When the molybdenum tin lead oxide Mo₂SnPbO₈ (P2₁) is calculated with DFT (LDA) (remark: doubtful: it includes the strain energy of another functional's geometry), the energy of mixing ΔE_mix (reference states: MoSnO₄ and MoPbO₄, both in space group P213) is -1.626 meV per atom.